## Ti3SiO8 (C2/m, No. 12), constrained to the Sn3SiO8 lattice
GGA-PBE results
remark: doubtful
electron effective mass m*: 1.08 m_0

## SrPbTi2O6 (Amm2, No. 38), under biaxial strain of -3% in the (001) plane
BLYP results
remark: doubtful
electron effective mass m*: 0.91 m_0

## cubic Mg2Sn
r²SCAN results
remark: doubtful: the gap is so narrow that the bands may be inverted
electron effective mass m*: 0.20 m_0
experimental value: electron mass = 0.37 m_e (antifluorite, density-of-states)

## SbPO5 (C2/c, No. 15), sheared by +3.6% between the [010] and [100] axes
optB88-vdW results
electron effective mass m*: 0.65 m_0

## ordered Hf0.5Ti0.5O2 (Pc, No. 7), uniaxial strain ε = +1.5% along [001]
GGA-PBEsol results
remark: doubtful
electron effective mass m*: 2.72 m_0

## YScGaN3 (Imm2)
GGA-PBEsol results
electron effective mass m*: 0.34 m_0

## Mg2HgSeTe2 (P3m1)
r²SCAN results
electron effective mass m*: 0.12 m_0

## Mg2TiGeO6 (R3, No. 146), uniaxial strain ε = +0.8% along [0001]
GGA-PBEsol results
electron effective mass m*: 1.35 m_0

## demicheleite-(Br) (BiSBr), uniaxial strain ε = +1.2% along [010]
r2SCAN+D3(BJ) results
electron effective mass m*: 0.43 m_0

## W2Se3S, sheet, +4.8% biaxial strain in its plane
GGA-PBE results
electron effective mass m*: 0.29 m_0

## sillimanite (Al2SiO5), under biaxial strain of -0.8% in the (100) plane
r²SCAN results
electron effective mass m*: 0.43 m_0

## ScAgZr2O6 (I-42m)
GGA-PBEsol results
electron effective mass m*: 0.42 m_0

## SnWO5 (Pm, No. 6)
GGA-PBEsol results
remark: doubtful
electron effective mass m*: 0.47 m_0

## SbBN2 (R3, No. 146)
r2SCAN+D3(BJ) results
remark: doubtful
electron effective mass m*: 1.53 m_0

## Na6BiSbO8 (P2, No. 3), -4.5% biaxial (100) strain at constant perpendicular cell length
GGA-PBEsol results
electron effective mass m*: 0.44 m_0

## Cs2YAgCl6 (Fm-3m, No. 225), under biaxial strain of -1% in the (001) plane
GGA-PBEsol results
electron effective mass m*: 0.37 m_0

## SnSi3C4 (P-43m), +0.8% uniaxial strain along [111]
LDA results
electron effective mass m*: 0.57 m_0

## La2BAlO6 (P4/mmm, No. 123)
GGA-PBEsol results
electron effective mass m*: 0.48 m_0

## Li2TaNbO6 (R3, No. 146), under biaxial strain of -1.6% in the (0001) plane
GGA-PBEsol results
remark: doubtful
electron effective mass m*: 1.39 m_0

## In2Al3NP4 (Cm, No. 8), +2% biaxial (010) strain at constant perpendicular cell length
GGA-PBEsol results
electron effective mass m*: 0.12 m_0

## SnGe2SiO8 (Imm2), at 8 GPa
mBJ results
electron effective mass m*: 0.34 m_0

## Cu2ScGaO4 (P-31m, No. 162)
GGA-PBE results
electron effective mass m*: 0.61 m_0

## ordered AlP0.8As0.2 (I-4, No. 82)
GGA-PBE results
remark: doubtful
electron effective mass m*: 0.33 m_0

## CsAuAgCl3 (Ama2, No. 40)
PBE+D4 results
electron effective mass m*: 0.83 m_0